First-principles data

gas-phase dissociation HfCpBr → HfCp + Br
functional: B2GP-PLYP-D3(BJ)//ωB97X-D3(BJ)
remark: not checked against measurements; a ground state's spin is unsure; spin-contaminated
ΔE_diss(0 K): 4.88 eV

gas-phase dissociation HfCl3(OSiMe3) → HfCl3 + OSiMe3
functional: ωB97M-V//ωB97X-D3(BJ)
remark: not checked against measurements
ΔE_diss(0 K): 6.18 eV

gas-phase bond fission of ZrClBr yielding ZrBr + Cl
functional: CCSD(T)//ωB97X-D3(BJ)
remark: not checked against measurements; a ground state's spin is unsure
ΔE_diss(0 K): 5.44 eV

the gas-phase dissociation tBuNH2 → (CH3)2CNH2 + CH3, parent molecule: tert-butylamine
functional: ωB97M-V//ωB97X-D3(BJ)
remark: not checked against measurements
ΔE_diss(0 K): 3.44 eV

gas-phase dissociation SnMe3Br → SnMe2Br + CH3
functional: B2GP-PLYP-D3(BJ)//ωB97X-D3(BJ)
remark: not checked against measurements
ΔE_diss(0 K): 2.86 eV

gas-phase bond fission of CrOCl2 yielding CrOCl + Cl
functional: r²SCAN-D4//ωB97X-D3(BJ)
remark: not checked against measurements
ΔE_diss(0 K): 3.85 eV

gas-phase dissociation AsH2(vinyl) → AsH2 + C2H3
functional: PBE0-D3(BJ)//ωB97X-D3(BJ)
remark: not checked against measurements
ΔE_diss(0 K): 2.99 eV

gas-phase dissociation SiF2(OSiMe3) → SiF(OSiMe3) + F
functional: B2GP-PLYP-D3(BJ)//ωB97X-D3(BJ)
remark: not checked against measurements
ΔE_diss(0 K): 4.59 eV

gas-phase bond fission of GeH3Br yielding GeH2Br + H
functional: ωB97M-V//ωB97X-D3(BJ)
remark: not checked against measurements
ΔE_diss(0 K): 3.45 eV

removal of NiPr2 from gaseous SiF2(NiPr2) to leave SiF2
functional: ωB97M-V//ωB97X-D3(BJ)
remark: not checked against measurements
ΔE_diss(0 K): 1.82 eV

the gas-phase dissociation FSO3H → SO2(OH) + F, parent molecule: fluorosulfonic acid
functional: r²SCAN-D4//ωB97X-D3(BJ)
remark: not checked against measurements
ΔE_diss(0 K): 4.40 eV

gas-phase dissociation WO(OMe) → WO + OCH3
functional: PBE0-D3(BJ)//ωB97X-D3(BJ)
remark: not checked against measurements; a ground state's spin is unsure
ΔE_diss(0 K): 4.50 eV